First-principles data

With HISS + one-dimensional multiphonon theory with HSE06 coupling, we obtain for the Y(Hf)–v(O) complex in monoclinic hafnium(IV) oxide in P2₁/c (O site in a shell of 3 Hf, mean radius 2.08 Å, charge states +1 and 0 with net moments of 0 μB and 1 μB respectively, the 0 state being metastable) (remark: such values missed their lab check badly, and real capture can be far faster) an electron-capture cross section of the +1 charge state at 300 K, direct multiphonon process of 8.7e-15 cm².
Calculations on the Al(Si)–Cᵢ complex in diamond cubic elemental silicon (total magnetic moment 1 μB for q = 0 and 0 μB for q = -1, metastable configuration at q = 0) with HSE06 + one-dimensional multiphonon theory (remark: from an extrapolated curve; other routes probably dominate; such values missed their lab check badly, and real capture can be far faster) yield a direct non-radiative multiphonon capture cross-section for holes at 300 K, defect initially in charge state -1 of 5.4e-21 cm², a direct non-radiative multiphonon capture cross-section for holes at 150 K, defect initially in charge state -1 of 4.6e-22 cm², a direct non-radiative multiphonon capture cross-section for holes at 450 K, defect initially in charge state -1 of 4.9e-20 cm², a Cp (300 K, direct multiphonon capture, defect charge q = -1 before capture) of 8.4e-14 cm³/s and an Ea of the hole-capture cross-section σp(T) around 300 K (initial charge state q = -1) of 0.13 eV.
With HSE06 + one-dimensional multiphonon theory, we obtain for Agᵢ in alpha-aluminum(III) oxide in R3̄c (total magnetic moment 1 μB for q = 0 and 0 μB for q = -1, metastable configuration at q = 0) (remark: one charge is never the lowest (negative U); one vibration describes it poorly; near or past the s-wave limit, so it only shows fast capture; such values missed their lab check badly, and real capture can be far faster) an electron-capture cross section of the 0 charge state at 300 K, direct multiphonon process of 2.9e-13 cm², an electron-capture cross section of the 0 charge state at 150 K, direct multiphonon process of 4.1e-13 cm², an electron-capture cross section of the 0 charge state at 450 K, direct multiphonon process of 2.4e-13 cm², a direct multiphonon electron capture coefficient at 300 K for the defect in charge state 0 of 5.5e-06 cm³/s and an Eσ for electron capture near 300 K, initial charge state q = 0 of -0.01 eV.
With HSE06 + one-dimensional multiphonon theory, we obtain for Ge on Si's site next to S on C's site in 4H-SiC in P63mc (on the hexagonal site of C and the hexagonal site of Si, net spin 0 μB at charge +2 and 1 μB at charge +1) (remark: the pair isn't bound at some charges; from an extrapolated curve; near or past the s-wave limit, so it only shows fast capture; such values missed their lab check badly, and real capture can be far faster) an electron-capture cross section of the +2 charge state at 300 K, direct multiphonon process of 1.7e-13 cm², an electron-capture cross section of the +2 charge state at 150 K, direct multiphonon process of 3e-13 cm², an electron-capture cross section of the +2 charge state at 450 K, direct multiphonon process of 1.3e-13 cm², a direct multiphonon electron capture coefficient at 300 K for the defect in charge state +2 of 3.3e-06 cm³/s and an Eσ for electron capture near 300 K, initial charge state q = +2 of -0.02 eV.